{"compound": "ScSbO4", "space_group": "P2_1/c, monoclinic", "method": "hybrid DFT (HSE06)", "computed Eg^dir [eV]": 4.09}
{"compound": "BeZn2S3", "space_group": "P-4m2, tetragonal", "system": "bands: hse06, direction: fastest, kelvin: 300, field: 100, length: 50", "method": "ensemble Monte Carlo (on r2SCAN's valleys corrected by HSE06)", "longitudinal electron mobility (∥ E, Monte Carlo) [cm²/(V s)]": 320}
{"compound": "WY2N4", "space_group": "Pnma, orthorhombic", "method": "DFT (r2SCAN)", "computed Eg [eV]": 2.49}
{"compound": "BiLiTe2 (211) surface", "space_group": "I4_1/amd, tetragonal", "method": "r2SCAN+rVV10", "surface energy per unit area [J/m2]": 0.35}